Formula  Symmetry  System  Method  Remark  Result
orthorhombic Ag2MgScF7  Imm2  -  r2SCAN meta-GGA  -  spontaneous polarisation 3.3 μC/cm²; switching barrier upper bound 0.3 meV/atom; polar well depth upper bound 0.3 meV/atom; ideal switching field upper bound 1.6 MV/cm; non-polar reference's energy above the crystal 0.3 meV/atom
SrAu2O4  I41/a  -  r2SCAN meta-GGA  -  rms displacement along one axis at 0 K (Sr) 0.040 Å; rms displacement along one axis at 0 K (Au) 0.028 Å; rms displacement along one axis at 0 K (O) 0.054 Å
orthorhombic InI  Cmcm  -  r2SCAN+rVV10  -  theoretical least direct gap 1.40 eV; theoretical band gap with spin-orbit coupling 1.19 eV
ScMo2O7F  P2/c  at 300 K  r2SCAN meta-GGA  -  frequency below which heat is carried (50%) 77 cm-1; frequency below which heat is carried (90%) 354 cm-1
orthorhombic Na2NiAlF7  Imma  -  r2SCAN+U and HSE06  -  electronic permittivity 1.95; refractive index 1.40; birefringence 0.011; reflectance below the gap 0.027; electronic polarisability 7.40 Å³ per formula unit; highest polar longitudinal frequency 713 cm-1
rhombohedral ordered In0.5Al0.5Sb  R3m  300 K  r2SCAN+rVV10  -  cubic forces at classical thermal displacements percent of harmonic 18; four phonon percent of heat carrying phonons scattering 18; tunnelling percent of conductivity 0.00
monoclinic La2YScS6  P21/c  -  r2SCAN meta-GGA  -  electronic permittivity 6.61; ionic permittivity 13.9; refractive index 2.57; birefringence 0.062; reflectance below the gap 0.194; electronic polarisability 37.5 Å³ per formula unit
trigonal ZnMnTeO6  P-31c  -  r2SCAN+U  -  mean phonon frequency (Zn) 140 cm-1; mean phonon frequency (Mn) 356 cm-1; mean phonon frequency (Te) 252 cm-1; mean phonon frequency (O) 486 cm-1
rhombohedral Mg2InIrO6  R3  -  r2SCAN and HSE06  -  highest polar longitudinal frequency 720 cm-1
cubic Ba2AgBi  Fm-3m  -  r2SCAN + SOC  The undoped crystal's own electrons and holes change the coefficient by 10 μV/K or more up to 10¹⁸ per cm³ at 300 K, up to 10¹⁹ at 600 K and up to 10²⁰ at 900 K, and the second set's often at heavier doping and lower temperature too. Those values, of which some even have their sign reversed, hang on the gap, and on giving electrons and holes the same relaxation time. r2SCAN usually makes a gap too narrow. HSE06 gives these bands a gap of 0.23 eV  undoped Seebeck coefficient (300 K) -47 μV/K; undoped Seebeck coefficient (600 K) -33 μV/K; undoped Seebeck coefficient (900 K) -13 μV/K
rhombohedral Sr3AgSbO6  R-3c  600 K  r2SCAN meta-GGA  -  cubic forces at classical thermal displacements percent of harmonic 23; four phonon percent of heat carrying phonons scattering 23; tunnelling percent of conductivity 39
orthorhombic BaMgTe2O7  Ama2  -  r2SCAN meta-GGA  signs depend on the cell's orientation  ions' part of the Pockels coefficient (r23) 1.13 pm/V; ions' part of the Pockels coefficient (r13) 1.12 pm/V; ions' part of the Pockels coefficient (r33) 2.99 pm/V; ions' part of the Pockels coefficient (r51) 0.56 pm/V; ions' part of the Pockels coefficient (r42) 0.18 pm/V